MoReSn2S8 (No. 25), neutral native sulfur interstitial (S_i), 24-atom cell
functional: r2SCAN+rVV10
mean density of states in a window of roughly ±0.4 eV centred on EF: 0.306 states/eV per atom

SrMgSe2(110) slab (No. 123), 11.8 Å film
functional: HSE06@PBE
computed smallest direct gap: 2.015 eV

RbLuOS (No. 160)
functional: PBEsol
computed maximum bandgap in the neighbourhood of the Fermi energy: 1.998 eV
computed gap between the highest occupied and lowest unoccupied levels: 1.998 eV

2H-zinc sulphide(10-10) slab, 6.7 Å film
functional: PBE0@PBE
electron affinity (EA): 3.04 eV
lab value: ZnS (cubic, F-43m): electron affinity 3.9 eV (298 K)